Computed values

KMnCl<sub>3</sub> (Pm-3m, no. 221), (111) in-plane biaxial strain of -3%
functional: HSE06
calculated band gap: 5.4 eV

C4H12Ag2N4O8Pt (P21/c), at 1.5 GPa
functional: HSE06+D3
calculated band gap: 2.7 eV

Ca2CdZnSe4 (Amm2)
functional: BEEF-vdW
calculated band gap: 1.5 eV

Ga<sub>2</sub>AlB<sub>2</sub>As<sub>5</sub> (Cm, no. 8), (010) in-plane biaxial strain of -1%
functional: AK13
calculated band gap: 1.4 eV

HfTaW<sub>6</sub>S<sub>12</sub>Se<sub>4</sub> (Imm2, no. 44), pressurized to 1 GPa
functional: r2SCAN+D3(BJ)
calculated band gap: 0.0 eV

Ge<sub>3</sub>Si<sub>4</sub> (C2/m, no. 12), cell parameters taken from Pt<sub>3</sub>Si<sub>4</sub>
functional: PBEsol
calculated band gap: 0.0 eV

PdAu<sub>6</sub>Sn (I4/mmm, no. 139)
functional: OFR2
calculated band gap: 0.0 eV

Pt<sub>5</sub>Al<sub>3</sub> (Pbam, no. 55)
functional: HSE06
calculated band gap: 0.0 eV

Cs<sub>2</sub>PbF<sub>2</sub>Cl<sub>4</sub> (I4/mmm, no. 139)
functional: r²SCAN
calculated band gap: 2.2 eV

Al<sub>2</sub>PAs (P-3m1, no. 164)
functional: PBEsol
calculated band gap: 0.0 eV

VTaSe<sub>4</sub> (P2/c, no. 13)
functional: PBEsol
calculated band gap: 0.0 eV

SrTa<sub>2</sub>O<sub>6</sub> (C2/m, no. 12), (100) in-plane biaxial strain of +1.5%
functional: HSE06
calculated band gap: 5.7 eV
experiment: unstrained SrTa2O6 (phase not stated): band gap 4.4 eV (powder)